DFT results

Crystal & Space group & Case & Functional & Result \\
\hline
NbMoN$_2$ & No. 8 & under biaxial strain of +2% in the (001) plane & DFT (PBEsol) & longest distance from Nb to its first shell of neighbours 2.249 Å; strain normal to the (001) plane -1.263 % \\
NbMoV2O8 & Pmmm & - & DFT (PBE) & longest distance from Nb to its first shell of neighbours 1.995 Å \\